DFT results

When an F atom (in F5H5HfN3W; bonded to W and Hf) of the adsorbed product of the step Hf-N-H* + WF6 → Hf-N-WF5* + HF (earlier: HfCl4 binds at N-H and loses Cl as HCl, then NH3 replaces the grafted group's Cl with NH2, releasing HCl (three times)) on NH$_{2}$/NH-terminated β-Si$_{3}$N$_{4}$(0001) with 6.0 NH$_{2}$ nm⁻² and 6.0 NH nm⁻² (surface coverage 0.67 nm⁻²) is calculated with r²SCAN on r²SCAN+rVV10 geometries (remark: the product may have lower forms), the atoms-in-molecules (AIM) charge on F in the ground state is -0.73 e, the final-state Bader charge of F, including the core-hole charge is -0.01 e and the Bader electron gain ΔN of the adsorbate in response to core ionization (overestimates the transferred charge) is 0.20. When an F atom (bonded to Hf; one of 4 alike) of intact adsorbed HfF4 on amorphous SiO$_{2}$ with a surface OH density of 4.1 nm⁻² (surface coverage 0.69 nm⁻²) is calculated with r²SCAN on r²SCAN+rVV10 geometries (remark: one small patch, and a learned potential made the glass; the surface is metastable, as it has a lower form), the atoms-in-molecules (AIM) charge on F in the ground state is -0.68 e, the final-state Bader charge of F, including the core-hole charge is 0.07 e, the Bader electron gain ΔN of the adsorbate in response to core ionization (overestimates the transferred charge) is 0.11 and the full span of initial-state F 1s XPS shifts within the set of like atoms (highest − lowest) is 0.51 eV. When an F atom (bonded to Ir of the surface) of adsorbed atomic F on Ir(111) with one fcc-bound O atom per four top-layer Ir atoms (2×2 periodicity) (surface coverage 0.98 nm⁻²) is calculated with r²SCAN on r²SCAN+rVV10 geometries, the atoms-in-molecules (AIM) charge on F in the ground state is -0.57 e, the final-state Bader charge of F, including the core-hole charge is 0.01 e and the Bader electron gain ΔN of the adsorbate in response to core ionization (overestimates the transferred charge) is 0.42. We ran DFT-r2SCAN on the complex formed by Hf-site Si and O-site F in monoclinic hafnium oxide in P2$_{1}$/c (charge +1, on the O site with 3 Hf at 2.04 to 2.14 Å, atom: F with 2 Hf at 2.12 to 2.22 Å, 3 O at 2.54 to 2.75 Å and 1 Si at 2.57 Å, part of the defect) and found that its QTAIM atomic charge of F in the ground state is -0.79 e. We ran r²SCAN on r²SCAN+rVV10 geometries on an F atom (bonded to 2 W of the surface) of reacted SF6 (split into FS (on W) and 5 × F (on W)) on bare W(110) (coverage 0.88 per nm²) (remark: other products may be lower) and found that its atoms-in-molecules (AIM) charge on F in the ground state is -0.71 e, its final-state Bader charge of F, including the core-hole charge is -0.06 e and its Bader electron gain ΔN of the adsorbate in response to core ionization (overestimates the transferred charge) is 0.43. When an F atom (bonded to Si; F-Si 1.63 Å) of intact adsorbed SiF4 on amorphous Al2O3 with 7.2 OH per nm² (coverage 0.90 per nm²) is calculated with r²SCAN on r²SCAN+rVV10 geometries (remark: one small patch, and a learned potential made the glass; the surface is metastable, as it has a lower form; a bond of the surface opens), the atoms-in-molecules (AIM) charge on F in the ground state is -0.84 e, the final-state Bader charge of F, including the core-hole charge is 0.00 e and the Bader electron gain ΔN of the adsorbate in response to core ionization (overestimates the transferred charge) is 0.10. We ran r²SCAN on r²SCAN+rVV10 geometries on an F atom (bonded to Ti of the surface; one of 3 alike) of reacted NF3 (split into N (on N and Ti) and 3 × F (on Ti)) on bare TiN(100) surface (surface coverage 0.86 nm⁻²) (remark: other products may be lower) and found that its atoms-in-molecules (AIM) charge on F in the ground state is -0.66 e, its final-state Bader charge of F, including the core-hole charge is 0.01 e, its Bader electron gain ΔN of the adsorbate in response to core ionization (overestimates the transferred charge) is 0.40 and its full span of initial-state F 1s XPS shifts within the set of like atoms (highest − lowest) is 0.11 eV. We ran r²SCAN on r²SCAN+rVV10 geometries on an F atom (bonded to Ru of the surface; one of 3 alike) of reacted ClF3 (split into Cl (on Ru) and 3 × F (on Ru)) on Ru(0001), with a quarter layer of O in hcp hollows (2×2) (coverage 0.99 per nm²) (remark: other products may be lower) and found that its atoms-in-molecules (AIM) charge on F in the ground state is -0.59 e, its final-state Bader charge of F, including the core-hole charge is 0.01 e and its Bader electron gain ΔN of the adsorbate in response to core ionization (overestimates the transferred charge) is 0.47. When an F atom (in C2F3O2; bonded to C; one of 3 alike) of reacted CF3COOH (split into C2F3O2 (on Si) and H (on Si)) on clean Si(100)-p(2×2) with buckled dimers (surface coverage 0.85 nm⁻²) is calculated with r²SCAN on r²SCAN+rVV10 geometries (remark: other products may be lower), the atoms-in-molecules (AIM) charge on F in the ground state is -0.67 e, the final-state Bader charge of F, including the core-hole charge is 0.07 e, the Bader electron gain ΔN of the adsorbate in response to core ionization (overestimates the transferred charge) is 0.21 and the full span of initial-state F 1s XPS shifts within the set of like atoms (highest − lowest) is 0.11 eV. When an F atom (bonded to C; F-C 1.35 Å; one of 3 alike) of intact adsorbed hexafluoroacetylacetone (enol) on bare (001) surface of C54-TiSi$_{2}$ (surface coverage 0.64 nm⁻²) is calculated with r²SCAN on r²SCAN+rVV10 geometries (remark: the thin slab distorts; the surface is metastable, as it has a lower form), the atoms-in-molecules (AIM) charge on F in the ground state is -0.67 e, the final-state Bader charge of F, including the core-hole charge is 0.04 e, the Bader electron gain ΔN of the adsorbate in response to core ionization (overestimates the transferred charge) is 0.42 and the full span of initial-state F 1s XPS shifts within the set of like atoms (highest − lowest) is 0.15 eV.